1. amorphous InGaZnO4, O atom (bonded to 2 In and 1 Zn; to 3 In and 1 Zn without the defect; 3.85 Å from the defect) at an O vacancy holding one H (charge -1; as H on metal; the missing O was bonded to 1 In, 1 Ga and 1 Zn; nearest metals Ga at 1.4 Å, In at 1.7 Å, Zn at 2.2 Å, Zn at 3.3 Å and In at 3.5 Å): LAK on r2SCAN geometries (remark: such values missed their lab check; a learned potential made the glass; metals trap two of the electrons, and in HSE06 such forms are almost never as stable as charge +1) quadrupole coupling C_Q of ¹⁷O 3.84 MHz